Simulation summary

According to r2SCAN with half a core hole, an O atom (neighbours Ga at 1.91 Å (which has 4 O), In at 2.05 Å (5 O), In at 2.25 Å (5 O), In at 2.65 Å (6 O)) in InGaZnO<sub>4</sub> (amorphous, low density, 4.75 g/cm³) (quenched, defect-free, sample ID 2, 1 eV broadening applied, energy calibrant: measured ZnO peak) (remark: not checked against measurements; a learned potential made the glass) has a maximum cross-section σ<sub>max</sub> of the 1st of 3 O K-edge absorption peaks of 0.88 Mb, a peak absorption cross section at the oxygen K edge (2nd peak out of 3) of 0.97 Mb and an O K-edge absorption cross section at the 3rd of 3 peaks of 1.02 Mb.